gaseous FeBr(CO)4, name: bromotetracarbonyliron / ωB97X-D3(BJ) / Hirshfeld spin population on each carbonyl ligand: 0.01
clean Ir(111), C atom (bonded to 3 H and C; C-C 1.50 Å) of intact adsorbed acetylacetone (enol), surface coverage 0.98 nm⁻² / r²SCAN+rVV10 / shortest bond length C-H: 1.09 Å / longest bond length C-H: 1.10 Å / height above the adsorbate-free surface's top heavy atom: 2.9 Å
Si(OEt)4 adsorbed on 4H-SiC(0001), with one H on each top Si atom, intact molecule, surface coverage 0.64 nm^-2 / rev-vdW-DF2//r²SCAN+rVV10 (remark: not checked against measurements) / adsorption energy (negative if bound): -0.54 eV
prereaction complex for MoOCl4(g) + Si(OH)(OSiH3)3(g) → MoO(OH)Cl3(g) + SiCl(OSiH3)3(g), singlet; second reactant: a molecular model of a lone silanol; surface modeled: silica / ωB97X-D3(BJ) / Mo-Cl distance (bond that the reaction breaks): 2.29 Å / Mo-Cl Mayer bond order (bond that the reaction breaks): 1.04 / Si-O distance (bond that the reaction breaks): 1.67 Å / Si-O Mayer bond order (bond that the reaction breaks): 1.05 / Mo-O distance (bond that the reaction forms): 2.40 Å / Mo-O Mayer bond order (bond that the reaction forms): 0.21
MoBr adsorbed on Si-terminated Mo5Si3(110) / RPBE//rev-vdW-DF2 (remark: the same calculation in rev-vdW-DF2 missed its lab check) / formation energy (against Mo(s), HBr(g) and H2(g)): -0.34 eV
the aqueous cleavage of the Zn-O bond of Zn(OH)(H2O)2-OIn(OH)2(H2O) (a cluster model of an oxide of In, Ga, Zn or Sn, such as IGZO or ITO) by H2O2 (keeping its O-O bond), 3 further explicit waters, etchant at 1 mol/L, a path on which the metal first binds the new group / LC-ωPBE-D3(BJ)/SMD//B3LYP-D4 (remark: this method missed its lab check; the change with temperature is unreliable; the metal has fewer neighbors than in many solids, so may react far more easily than its film; the metal may hold too few waters; ωB97M-V's barriers on metals are below measured ones; forms with a further bridge, which can be much lower, were left out) / log10 of the Eyring rate per bond in s⁻¹ (80 °C, 1 mol/L of etchant): 6.3
amorphous oxide with a metal composition of In:Ga:Zn = 3:1:1, In atom (bonded to 6 O at 2.16 to 2.32 Å), defect-free, melt-quenched sample 2 / r²SCAN (remark: such values missed their lab check, which had only other elements; a learned potential made the glass; the sign means little, as η is near 1) / quadrupole coupling C_Q of ¹¹⁵In: -149 MHz / field-gradient asymmetry η: 0.93
coherently strained Ni film on fcc-Co(100) / r²SCAN+rVV10 (remark: this method missed its lab check on wetting) / energy per atom to add monolayer 1 from the unstrained bulk metal (negative if it wets): 0.04 eV / energy per atom to add monolayer 2 from the unstrained bulk metal: 0.06 eV / energy per atom to add monolayer 3 from the unstrained bulk metal: -0.03 eV / change in surface energy from the first monolayer, against the bulk metal: 0.09 J/m² / binding energy per atom of the first monolayer against free atoms (positive if bound): 4.81 eV / energy per atom to bury the first monolayer under the substrate's top layer: 0.04 eV
polar o-phase (Pca21) HfO2 (110) film with 8 layers of metal ions and vacuum on both sides, c as polar axis, peroxo groups on both surfaces from 1 additional O per 36 Å² on each / r²SCAN+rVV10 (remark: not checked against measurements) / effective coordination number in cation layer 1 (counted from the face with the higher vacuum level): 5.8 / effective coordination number in cation layer 2 (counted from the face with the higher vacuum level): 5.9 / effective coordination number in cation layer 3 (counted from the face with the higher vacuum level): 6.7 / effective coordination number in cation layer 4 (counted from the face with the higher vacuum level): 6.7 / effective coordination number in cation layer 5 (counted from the face with the higher vacuum level): 6.7 / effective coordination number in cation layer 6 (counted from the face with the higher vacuum level): 6.8
gaseous Zn2(C10H12NO)2(Et)2 (C10H12NO has SMILES CC(C)N=c1cccccc1[O-]), from the crystal with space group P-1, 1 formula unit per primitive cell / rev-vdW-DF2 / dipole moment: 0.70 D / mean Zn-N bond length: 1.989 Å / mean Zn-O bond length: 2.203 Å / mean Zn-C bond length: 1.958 Å
oxygen vacancy near the a-Al2O3/a-In3GaZn2O8 interface, distance to interface 1 = 3.9 Å, in a-In3GaZn2O8, neighbors 1 × Ga, 2 × In, 1 × Zn, EF − E_VBM(a-In3GaZn2O8) = 0, μ from the O2 molecule / HISS (remark: one site in one model; not converged with the cell's size; not checked against measurements) / formation energy (charge 0): 3.63 eV
reaction Ni(EtCp)2* + O* → Ni(cyclo[C(CHCH3)CHCHCHCH])(EtCp)* + OH* on Ni(111) / rev-vdW-DF2 (remark: this method missed its lab check; the barrier may be too low, as DFT didn't follow the whole path) / activation barrier from the separately adsorbed reactants: 0.92 eV
fluorine substituting for oxygen in amorphous Ga2O3, at an O site with original Ga–O bond lengths of 1.81, 1.87 and 1.92 Å / DD-PBE0 (remark: a learned potential made the glass; not checked against measurements; one site in one model; includes a lasting rearrangement of the glass) / transition level below conduction band (+1/-1): 0.63 eV
Ta((CH3)3CN)(N(CH3)2) adsorbed on Al-terminated Al3Ta(110) / rev-vdW-DF2 (remark: this method missed its lab check) / formation energy (against Ta(s), CH4(g), NH3(g) and H2(g)): 2.96 eV
Hf0.5Zr0.5O2 with the monoclinic P21/c structure and 6.25% cationic substitution by Si, in-plane cell vectors of the polar phase's (001) plane scaled by +1% biaxial strain, own orientation of lowest energy, one special quasi-random Hf15Zr15Si2O64 cell / r²SCAN+rVV10 / density: 7.738 g/cm³ / effective polar phonon frequency: 353 cm-1
gas-phase oxidative addition WCp2 + NH3 → WH(NH2)Cp2 / PBE0-D3(BJ)//ωB97X-D3(BJ) (remark: the same calculation in ωB97M-V missed its lab check on activation energies; strong spin-orbit coupling is left out) / activation enthalpy at 298 K (from separated reactants, triplet path): 138.2 kJ/mol